Computed values

- TaNi4Ga (010) surface (space group C2/m), 11.7-Å-thick slab: PET-OMat-S (machine-learned potential) specific surface energy 2.16 J m-2
- Fe3Pt4Cu (space group P4/mmm), Mn_{Fe} center (site 2 of 2), doped with 8.33% manganese: rMS-RPBEl density of states N(E) averaged over approximately EF ± 0.4 eV 0.685 states/eV per atom, degree of spin polarisation around EF -30.70 %, net spin magnetization integrated over the cell 42.74 μB, largest atomic spin magnetic moment 3.652 μB
- PtAu3 (space group Pmm2), V_{Au}⁰ center (site 3 of 3), 32-site supercell, μ_Pt at the Pt-rich limit: r2SCAN formation energy 0.74 eV
- CuBi (space group Pmma): r²SCAN+D4+SOC formation energy 0.11 eV atom⁻¹
- Sc2TiRu3Si3 (space group Cm), As substituting for Si (next to 3 Ru, 4 Sc and 2 Ti), 1 in 9: r2SCAN lattice parameter a 6.761 angstrom, lattice parameter b 11.61 angstrom, c 3.439 angstrom, mean dopant–neighbour distance over the 9 closest atoms 2.658 angstrom, ΔV_atom/V_atom 0.749 %
- CrPt4PdP (space group P4/mmm): PBEsol+DMFT largest persistent d-electron local moment in the paramagnet 3.759 μB, largest instantaneous d-shell magnetic moment 3.950 μB
- InNiO3 (100) surface (space group Pnma), 10.6-Å-thick slab: PBEsol (remark: doubtful) specific surface energy 1.33 J m-2
- La2Ni4SbAs3 (space group P-4m2), Ga substituting for Sb, 1 in 4: PBEsol substitution energy -0.32 eV
- WTi2C2Si (space group P63/mmc), Sb_{Si} center, 1 of 8 replaced: PBEsol density of states N(E) averaged over approximately EF ± 0.4 eV 0.480 states/eV per atom
- MoIr8 (100) surface (space group I4/mmm), 8.1-Å-thick slab: r2SCAN specific surface energy 3.20 J m-2
- PtPdNi3 (space group C2/m): r2SCAN density of states N(E) averaged over approximately EF ± 0.4 eV 1.013 states/eV per atom, degree of spin polarisation around EF -65.82 %, largest atomic spin magnetic moment 0.946 μB
- WVS4 (space group Cm): r²SCAN+D3(BJ) average volume per atom 17.4 A^3/atom
- Ba2YAuO6 (space group Fm-3m), neutral Y vacancy, 40-atom cell: r2SCAN net spin magnetization integrated over the cell 3 μB, largest atomic spin magnetic moment 0.363 μB
- Co5GaC2 (space group Immm): r2SCAN (remark: not the ground state; doubtful: it relaxed to a cell whose proportions differ from the given one's by over 8%) density of states N(E) averaged over approximately EF ± 0.4 eV 0.610 states/eV per atom, degree of spin polarisation around EF -26.05 %, largest atomic spin magnetic moment 1.770 μB
- In2Te3 (10-11) surface (space group R-3c), 6.1-Å-thick slab: r2SCAN ionization energy 5.46 eV
- η-Ti3Cu3O: HSE06 density of states N(E) averaged over approximately EF ± 0.4 eV 0.609 states/eV per atom